DFT results

[hybrid DFT (HSE06)] Nb5Ru3(110) surface in P4/mmm, 9.0 Å film: vacuum work function = 4.21 eV
[hybrid DFT (HSE06)] HfCuGaAl in Pmmm, In(Ga), 1 in 8: ΔE_sub = 0.75 eV
[HSE12s] Al5P2Sb3(100) surface in I-4m2, 8.3 Å film: calculated bandgap energy = 1.19 eV
[hybrid DFT (HSE06)] uranium dialuminide in Fd-3m, Sc(U), 1 in 8 (remark: doubtful: it includes the strain energy of another functional's geometry): ΔE_sub = -1.34 eV
[DFT-PBEsol] In2TeSe in R-3m: density of states N(E) averaged over approximately EF ± 0.4 eV = 0.468 states/eV per atom
[optPBE-vdW] gallium niobate(010) surface in Pnc2, 9.3 Å film: calculated direct band gap = 3.312 eV
[DFT (r2SCAN)] HfZr2N(11-20) surface in R-3m, 4.8 Å film: average distance from each atom to its closest neighbor = 2.342 angstrom, slab thickness between the outermost nuclei = 3.118 angstrom, shortest interatomic distance = 2.072 angstrom
[PBEsol+DMFT] CrSbSe in P213: long-time d-shell moment in the paramagnet (maximum over sites) = 3.519 Bohr magnetons, maximum short-time (τ = 0) d-shell moment = 3.711 Bohr magnetons
[optPBE-vdW] PtCuZn3(001) surface in C2/c, 8.7 Å film (remark: doubtful: it includes the strain energy of another functional's geometry): surface energy = 0.95 J/m2
[DFT (LDA)] Ti6AuGa5 in Immm (remark: doubtful: it includes the strain energy of another functional's geometry): formation energy per atom = -0.53 eV/atom
[PET-OMat-S (machine-learned potential)] Sc4Rh2NiGa in R-3m: frequency of the lowest Γ-point optical mode (negative values denote imaginary frequencies) = 79.00 cm^-1
[DFT (LDA)] CoNi3Cu2Al6 in P4mm, Hg substituting for Al (site 2 of 6), 8.33% Hg: density of states N(E) averaged over approximately EF ± 0.4 eV = 0.377 states/eV per atom, degree of spin polarisation around EF = 0.51 %, total magnetization of the cell = 0.178 Bohr magnetons, maximum local spin moment = 0.086 Bohr magnetons